{"compound": "orthorhombic ThSrBr6", "space_group": "#51", "method": "r²SCAN+rVV10", "vibrational free energy (50 K) [meV/atom]": 19, "vibrational free energy (100 K) [meV/atom]": 12, "vibrational free energy (200 K) [meV/atom]": -17, "vibrational free energy (298 K) [meV/atom]": -57, "vibrational free energy (600 K) [meV/atom]": -224, "vibrational free energy (1000 K) [meV/atom]": -506}
{"compound": "hexagonal Sc4SbN3", "space_group": "#194", "system": "at 600 K", "method": "r2SCAN", "median speed (heat carriers along the best direction) [km/s]": 2.2, "median lifetime (heat carriers along the best direction) [ps]": 1.9}
{"compound": "rhombohedral SnTiMg2O6", "space_group": "#146", "method": "r2SCAN", "strongest infrared line [cm-1]": 424, "strongest infrared line's intensity [km/mol]": 2164, "total infrared intensity [km/mol]": 10274, "highest polar longitudinal frequency [cm-1]": 772}
{"compound": "monoclinic V2TiO6", "space_group": "#8", "method": "r²SCAN+U", "volume [Å³ per atom]": 11}
{"compound": "monoclinic TaFeLaCaO6", "space_group": "#7", "method": "r²SCAN+U and HSE06", "electronic permittivity": 4.33, "ionic permittivity": 20.3, "refractive index": 2.08, "birefringence": 0.025, "reflectance below the gap": 0.123, "electronic polarisability [Å³ per formula unit]": 15.8}
{"compound": "tetragonal SnCaO2S", "space_group": "#99", "system": "at 600 K", "method": "r2SCAN", "lattice thermal conductivity within one 100 nm grain (a) [W/(m K)]": 5.8, "lattice thermal conductivity within one 100 nm grain (b) [W/(m K)]": 5.8, "lattice thermal conductivity within one 100 nm grain (c) [W/(m K)]": 2.6}
{"compound": "monoclinic Sn8Ba3Li4", "space_group": "#12", "method": "r²SCAN with spin–orbit coupling", "remark": "The undoped crystal's own electrons and holes change the coefficient by 10 μV/K or more up to 10²⁰ per cm³ at 300 K, up to 10²¹ at 600 K and up to 10²¹ at 900 K, and the second set's often at heavier doping and lower temperature too. Those values, of which some even have their sign reversed, hang on the overlap, and on giving electrons and holes the same relaxation time. r2SCAN can close a real gap. HSE06 gives these bands no gap", "undoped Seebeck coefficient with scattering by density of states (300 K) [μV/K]": -10, "undoped Seebeck coefficient with scattering by density of states (600 K) [μV/K]": -18, "undoped Seebeck coefficient with scattering by density of states (900 K) [μV/K]": -23}
{"compound": "monoclinic Tl3BS3", "space_group": "#11", "method": "r2SCAN", "remark": "without LO-TO splitting", "top optical phonon [cm⁻¹]": 831}
{"compound": "monoclinic BaNaBO3", "space_group": "#12", "system": "hole carriers", "method": "HSE06 with spin–orbit coupling", "remark": "The holes are so heavy that they may hop rather than move in bands, which the calculation assumes", "highest power factor over relaxation time (300 K) [×10¹⁰ W/(m K² s)]": 9.9, "highest power factor over relaxation time (600 K) [×10¹⁰ W/(m K² s)]": 18, "highest power factor over relaxation time (900 K) [×10¹⁰ W/(m K² s)]": 20}
{"compound": "Nb3Ni3C", "space_group": "Fd-3m", "method": "r2SCAN", "mean on site force constant (Nb) [N/m]": 176, "mean on site force constant (Ni) [N/m]": 130, "mean on site force constant (C) [N/m]": 270}
{"compound": "trigonal Gd2GeI2", "space_group": "#164", "system": "at 300 K", "method": "r²SCAN+rVV10", "median speed (heat carriers along the best direction) [km/s]": 1.4, "median lifetime (heat carriers along the best direction) [ps]": 23}
{"compound": "orthorhombic NaKS", "space_group": "#62", "system": "hole carriers", "method": "HSE06 with spin–orbit coupling", "Seebeck coefficient at 600 K (doping 1e+18 per cm³) [μV/K]": 766, "Seebeck coefficient at 600 K (doping 1e+19 per cm³) [μV/K]": 568, "Seebeck coefficient at 600 K (doping 1e+20 per cm³) [μV/K]": 371, "Seebeck coefficient at 600 K (doping 1e+21 per cm³) [μV/K]": 188}
{"compound": "Cd4Te2SeS", "space_group": "I-42m", "system": "electrons", "method": "HSE06 with spin–orbit coupling", "Seebeck coefficient at 900 K (doping 1e+18 per cm³) [μV/K]": -372, "Seebeck coefficient at 900 K (doping 1e+19 per cm³) [μV/K]": -188, "Seebeck coefficient at 900 K (doping 1e+20 per cm³) [μV/K]": -66}
{"compound": "rhombohedral BiSrBaSbO6", "space_group": "#146", "method": "r2SCAN", "static permittivity": 30}
{"compound": "monoclinic ZnHg2Se3", "space_group": "#9", "system": "hole carriers", "method": "r²SCAN with spin–orbit coupling", "remark": "The undoped crystal's own electrons and holes change the coefficient by 10 μV/K or more up to 10¹⁹ per cm³ at 300 K, up to 10²⁰ at 600 K and up to 10²⁰ at 900 K, and the second set's often at heavier doping and lower temperature too. Those values, of which some even have their sign reversed, hang on the gap, and on giving electrons and holes the same relaxation time. r2SCAN usually makes a gap too narrow. HSE06 gives these bands a gap of 0.47 eV", "highest power factor over relaxation time (with a coefficient of at least 100 microvolt per K, 300 K) [×10¹⁰ W/(m K² s)]": 6.0, "highest power factor over relaxation time (with a coefficient of at least 100 microvolt per K, 600 K) [×10¹⁰ W/(m K² s)]": 26}
{"compound": "Zn2MnO3", "space_group": "Cc", "system": "at 300 K", "method": "r²SCAN+U", "frequency below which heat is carried in 100 nm grains (50%) [cm-1]": 91, "frequency below which heat is carried in 100 nm grains (90%) [cm-1]": 181}
{"compound": "orthorhombic Pt3Ta2S8", "space_group": "#55", "system": "at 300 K", "method": "r2SCAN", "lattice thermal conductivity [W/(m K)]": 16, "isotopically pure lattice thermal conductivity [W/(m K)]": 16, "lattice thermal conductivity in 100 nm grains [W/(m K)]": 7.8, "lattice thermal diffusivity [mm²/s]": 8.8, "isochoric heat capacity [MJ/(m³ K)]": 1.77, "heat capacity weighted anharmonic linewidth percent of frequency": 0.54}
{"compound": "Zn2Sn2SbP3", "space_group": "C2", "system": "at 600 K", "method": "r²SCAN+rVV10", "lattice thermal conductivity within one 100 nm grain (a) [W/(m K)]": 3.8, "lattice thermal conductivity within one 100 nm grain (b) [W/(m K)]": 3.9, "lattice thermal conductivity within one 100 nm grain (c) [W/(m K)]": 4.2}
{"compound": "monoclinic calcium metaborate dihydrate (CaB2O2(OH)4)", "space_group": "#15", "method": "r2SCAN", "energy of formation [eV per atom]": -2.1}
{"compound": "orthorhombic SnRhCuS4", "space_group": "#74", "method": "r2SCAN", "mean phonon frequency (Cu) [cm-1]": 115, "mean phonon frequency (Rh) [cm-1]": 197, "mean phonon frequency (Sn) [cm-1]": 146, "mean phonon frequency (S) [cm-1]": 286}
{"compound": "Mg3MoN4", "space_group": "C2/m", "method": "r2SCAN", "mean on site force constant (Mg) [N/m]": 159, "mean on site force constant (Mo) [N/m]": 702, "mean on site force constant (N) [N/m]": 267}
{"compound": "tetragonal ReSm2O5", "space_group": "#85", "method": "r2SCAN", "rms displacement at 298 K (Sm, c) [Å]": 0.067, "rms displacement at 298 K (Sm, perpendicular to c) [Å]": 0.066, "rms displacement at 298 K (Re, c) [Å]": 0.054, "rms displacement at 298 K (Re, perpendicular to c) [Å]": 0.060, "rms displacement at 298 K (O, c) [Å]": 0.087, "rms displacement at 298 K (O, perpendicular to c) [Å]": 0.077}
{"compound": "triclinic V2NbO6", "space_group": "#1", "method": "r²SCAN+U and HSE06", "highest polar longitudinal frequency [cm-1]": 910}
{"compound": "tetragonal cesium azide", "system": "n-type carriers", "method": "r²SCAN with spin–orbit coupling", "Seebeck coefficient at 900 K (doping 1e+18 per cm³) [μV/K]": -742, "Seebeck coefficient at 900 K (doping 1e+19 per cm³) [μV/K]": -544, "Seebeck coefficient at 900 K (doping 1e+20 per cm³) [μV/K]": -349, "Seebeck coefficient at 900 K (doping 1e+21 per cm³) [μV/K]": -168}